Simulation summary

zinc-blende InAs (F-43m), (110) surface, 8.6 Å film / PBE / ionization potential (IP) 4.83 eV [measured: ionisation energy = 5.31 eV (single crystal, (110) face, 2.5e+15 carriers per cm³, 300 K, photoelectric emission)]
Al5BN4P2 (P3m1), S substituting for P (3-fold site), 1 in 8 / PBE+D3 (remark: doubtful: it includes the strain energy of another functional's geometry) / energy of substitution 0.87 eV
GaInSb$_{2}$ (P3m1, trigonal), (11$\bar{2}$0)-oriented surface, 4.5 Å thick / PBE / conduction band minimum below the vacuum level 3.55 eV
CuGaS2 (Pmn21), Ge substituting for Ga, 12.5% Ge / r2SCAN / a 3.833 angstrom / b-axis lattice constant 7.480 angstrom / unit-cell edge length c 5.332 angstrom / mean distance between the dopant and its 4 nearest neighbours 2.553 angstrom / ΔV/V (per-atom volumes) 1.670 %
Cs4BiNbBr4Cl8 (C2/m) / HSE06@PBE / theoretical electronic band gap 1.73 eV
NaBiS2 (R-3m), (11-20) surface, 16.3 Å film / rSCAN (remark: doubtful: it includes the strain energy of another functional's geometry) / surface energy σ 0.49 J m-2
galena (PbS), (1 1 0)-oriented surface, 8.3 Å thick / PBEsol / theoretical minimum direct energy gap 1.327 eV [measured: bulk PbS (rocksalt, Fm-3m): smallest direct gap = 0.41 eV (300 K, direct)]
Bi$_{2}$Sb$_{2}$S$_{3}$Te$_{3}$ (C2/m, monoclinic) / PBE+D3(BJ) / volume 28.9 Å^3/atom
ZnCdTe$_{2}$ (R3m, rhombohedral) / PBE / theoretical minimum direct energy gap 0.618 eV
In$_{2}$CuAgS$_{4}$ (I$\bar{4}$, tetragonal), (1 0 0)-oriented surface, 11.2 Å thick / HSE06 / theoretical electronic band gap 1.83 eV
Na$_{3}$ClI$_{2}$ (P$\bar{3}$m1, trigonal) / PET-MAD-S 1.6 (machine-learned potential) / volume 29.2 Å^3/atom
δ1-MoN, (11$\bar{2}$0)-oriented surface, 8.6 Å thick / PBE / work function Φ 4.33 eV [measured: MoN (phase not stated): work function = 5.33 eV (capacitor top electrode material)]
WTiNaO$_{4}$ (P3m1, trigonal), nanosheet, 2L / HSE06 / theoretical electronic band gap 0.00 eV
MoSi2-type AlAu$_{2}$, (0 0 1)-oriented surface, 17.4 Å thick / LDA / work function Φ 5.23 eV
SnSi (Imm2) / MACE-MPA-0 (machine-learned potential) / bulk elastic modulus 56 GPa
In$_{3}$YAs$_{2}$Br$_{6}$ (Fmmm, orthorhombic) / PBEsol / volume 29.6 Å^3/atom
NbMo2CN2 (P3m1), (11-20) surface, 4.4 Å film / PBE / work function Φ 4.03 eV
Bi$_{2}$Li$_{9}$Sb (Immm, orthorhombic), (0 0 1)-oriented surface, 21.0 Å thick / r2SCAN+D3(BJ) / theoretical electronic band gap 0.99 eV
SnS (Pnma), (110) surface, 9.4 Å film / PBEsol / average distance from each atom to its closest neighbor 2.550 angstrom / separation of the film's two opposite outermost atomic planes 8.052 angstrom / min. internuclear distance 2.455 angstrom
HfB$_{2}$ (P$\bar{3}$m1, trigonal), substitutional lanthanum impurity at the hafnium site, substituted fraction x = 1/18 / r2SCAN / energy of substitution 4.68 eV
InGaSe2, Cd substituting for In in a sheet, 1 in 9 / PBE / theoretical widest band gap in the vicinity of the Fermi level 0.939 eV / theoretical energy separation between the highest filled and lowest empty states 0.000 eV
NaCl-type SrO, (1 1 0)-oriented surface, 5.4 Å thick / LDA / theoretical electronic band gap 1.04 eV [measured: bulk SrO (Fm-3m): band gap = 5.8 eV]
rutile RuO$_{2}$, neutral hydrogen interstitial, supercell of 24 atoms / optB88-vdW / near-Fermi-level density of states (DOS, window half-width ≈ 0.4 eV) 0.581 states/eV per atom
calcite-type GaBO$_{3}$, substitutional silicon impurity at the gallium site, substituted fraction x = 1/8 / MACE-MPA-0 (machine-learned potential) / energy of substitution -1.25 eV
In$_{3}$BiO$_{6}$ (R3, rhombohedral), neutral indium vacancy (site 3 of 3), 30-atom simulation cell, with respect to the elemental phases / LAK (remark: doubtful: it includes the strain energy of another functional's geometry) / defect formation energy 5.99 eV
Ti$_{4}$NbZr$_{2}$HfSi$_{8}$ (Pmm2, orthorhombic) / r2SCAN (remark: doubtful: it includes the strain energy of another functional's geometry) / heat of formation -0.48 eV atom⁻¹
SnHfS$_{2}$Se$_{2}$ (P3m1, trigonal), substitutional iodine impurity at the sulfur site (next to 3 Hf), substituted fraction x = 1/8 / PET-OMAD-S+D3(BJ) (machine-learned potential) / energy of substitution 0.53 eV
cristobalite-like GeSe$_{2}$ (I$\bar{4}$2d, tetragonal), (1 1 0)-oriented surface, 8.1 Å thick / LDA / conduction band minimum below the vacuum level 4.79 eV
ZrN (P6$_{3}$/mmc, hexagonal) / r2SCAN (remark: doubtful: it includes the strain energy of another functional's geometry) / heat of formation -1.94 eV atom⁻¹ [measured: ZrN (Fm-3m): formation enthalpy = -365.3 kJ/mol (298.15 K)]
BiSbSe$_{3}$, neutral selenium vacancy (next to 2 Bi and 1 Sb) in a sheet, supercell of 20 atoms / LDA / conduction band minimum below the vacuum level 5.00 eV
Sn$_{3}$HfSe$_{3}$S$_{5}$ (Cm, monoclinic) / PBE (remark: doubtful: it includes the strain energy of another functional's geometry) / heat of formation -0.57 eV atom⁻¹
Al$_{4}$Ni$_{3}$ (C2/m, monoclinic), (0 0 1)-oriented surface, 13.6 Å thick / PBE / work function Φ 4.38 eV